Calculated properties

compound; space group; case; observed; method; result
HfTa3Si4; Pm; -; -; MACE-MPA-0 (machine-learned potential); "polycrystalline shear modulus in the Voigt-Reuss-Hill approximation 96.33 GPa; Young's modulus E in the Hill approximation 246.2 GPa; Poisson's ratio (Hill) 0.278; polycrystalline longitudinal elastic wave velocity v_l 5.306 km s⁻¹; transverse sound velocity v_t of the polycrystalline aggregate 2.942 km s⁻¹; Debye characteristic temperature from elastic data 390.9 K"
ordered InP0.5As0.5; P-4m2, tetragonal; -; -; PBEsol; "polycrystalline shear modulus in the Voigt-Reuss-Hill approximation 29.35 GPa; Young's modulus E in the Hill approximation 75.87 GPa; c11 106.7 GPa; c12 28.51 GPa; c13 47.96 GPa; c33 86.11 GPa"
Ba2TiO4; I4/mmm; -; -; optB88-vdW; "polycrystalline shear modulus in the Voigt-Reuss-Hill approximation 57.69 GPa; Young's modulus E in the Hill approximation 146.4 GPa; c11 201.2 GPa; c12 74.41 GPa; c13 61.77 GPa"
defect chalcopyrite cadmium indium selenide; I-4, tetragonal; -; -; MACE-MPA-0 (machine-learned potential); "polycrystalline shear modulus in the Voigt-Reuss-Hill approximation 13.35 GPa; Young's modulus E in the Hill approximation 34.28 GPa; c11 35.33 GPa; c12 19.84 GPa; c13 22.14 GPa; c33 39.52 GPa"
ordered Mg0.6Zn0.4S0.6Se0.4; Cm, monoclinic; -; -; PET-OMat-S (machine-learned potential); "polycrystalline shear modulus in the Voigt-Reuss-Hill approximation 21.53 GPa; Young's modulus E in the Hill approximation 57.11 GPa; Poisson's ratio (Hill) 0.326; polycrystalline longitudinal elastic wave velocity v_l 5.061 km s⁻¹; transverse sound velocity v_t of the polycrystalline aggregate 2.570 km s⁻¹; Debye characteristic temperature from elastic data 300.2 K"
Hg7Se2Te5; R3m, rhombohedral; -; -; PET-OMat-S (machine-learned potential); "polycrystalline shear modulus in the Voigt-Reuss-Hill approximation 14.21 GPa; Young's modulus E in the Hill approximation 37.41 GPa; c11 57.05 GPa; c12 22.84 GPa; c13 21.33 GPa; c33 60.93 GPa"
stannous chloride (SnCl2); P-3m1, trigonal; -; -; LDA; "polycrystalline shear modulus in the Voigt-Reuss-Hill approximation 9.55 GPa; Young's modulus E in the Hill approximation 25.18 GPa; Poisson's ratio (Hill) 0.318"
Ga2TeSe; P-3m1; -; -; MACE-MPA-0+D3(BJ) (machine-learned potential); "polycrystalline shear modulus in the Voigt-Reuss-Hill approximation 19.19 GPa; Young's modulus E in the Hill approximation 47.97 GPa; c11 71.13 GPa; c12 21.25 GPa; c13 14.80 GPa; c33 49.54 GPa"
Sr2PbTiO6; P4/mmm, tetragonal; -; -; SevenNet-0 (machine-learned potential); "polycrystalline shear modulus in the Voigt-Reuss-Hill approximation 72.81 GPa; Young's modulus E in the Hill approximation 184.2 GPa; structural energy difference relative to the P4mm form 36.02 meV/atom"
SnHfO4; P-42_1m, tetragonal; -; -; PET-MAD-S 1.6+D3(BJ) (machine-learned potential); "polycrystalline shear modulus in the Voigt-Reuss-Hill approximation 105.2 GPa; Young's modulus E in the Hill approximation 271.9 GPa; c11 277.5 GPa; c12 183.9 GPa; c13 158.1 GPa; c33 439.6 GPa"
Mg3Cd2O5; Immm; on the lattice of Mg3Zn2O5; -; MACE-MPA-0 (machine-learned potential); "polycrystalline shear modulus in the Voigt-Reuss-Hill approximation 103.9 GPa; Young's modulus E in the Hill approximation 274.7 GPa"
ordered NiGe0.25Si0.75; R3, rhombohedral; -; -; PET-OMat-S (machine-learned potential); "polycrystalline shear modulus in the Voigt-Reuss-Hill approximation 34.66 GPa; Young's modulus E in the Hill approximation 97.11 GPa; c11 231.2 GPa; c12 130.7 GPa; c13 136.1 GPa; c33 201.9 GPa"
InGaN2; P3m1; -; -; PET-OMAD-S (machine-learned potential); "polycrystalline shear modulus in the Voigt-Reuss-Hill approximation 66.52 GPa; Young's modulus E in the Hill approximation 173.9 GPa; c11 240.0 GPa; c12 108.9 GPa; c13 89.33 GPa; c33 299.7 GPa"
LaCeH6; R-3m, rhombohedral; -; -; MACE-MPA-0 (machine-learned potential); "polycrystalline shear modulus in the Voigt-Reuss-Hill approximation 45.18 GPa; Young's modulus E in the Hill approximation 113.5 GPa; c11 164.7 GPa; c12 41.58 GPa; c13 22.72 GPa; c33 192.8 GPa"
lithium bromide (LiBr); Fm-3m, cubic; at the lattice parameters of LiCl; unstrained LiBr (NaCl structure, Fm-3m): shear modulus 15.02 GPa (polycrystal, 298 K, Voigt-Reuss-Hill average of single-crystal constants, from single-crystal elastic constants), Young's modulus 37.67 GPa (polycrystal, 298 K, Voigt-Reuss-Hill average of single-crystal constants, from single-crystal elastic constants); SCAN; "polycrystalline shear modulus in the Voigt-Reuss-Hill approximation 36.86 GPa; Young's modulus E in the Hill approximation 93.22 GPa; c11 127.1 GPa; c12 35.35 GPa; c44 31.84 GPa"
CSiO4; F-43m; -; -; PBEsol; "polycrystalline shear modulus in the Voigt-Reuss-Hill approximation 70.81 GPa; Young's modulus E in the Hill approximation 188.3 GPa; c11 240.2 GPa; c12 156.5 GPa; c44 100.7 GPa; Poisson's ratio (Hill) 0.330"